Computed values

Sb on Si's site near the interface of SiO2 on the polar faces of 4H-SiC, 1.3 Å into the 4H-SiC from interface 2, the C face, (000-1), of 4H-SiC against SiO2, at a site bonded to 4 C by DFT-HSE06 (remark: one site in one model; shallow levels aren't counted; includes a wider rearrangement of the stack) => q(EF = E_VBM), 4H-SiC 1 e, stable defect charge in the n-type limit (EF = E_CBM) of 4H-SiC -1 e